DFT results

At the WC level, InGaSb₂ (Ima2) shows an energy relative to the ordered R3m structure of -2.885 meV per atom.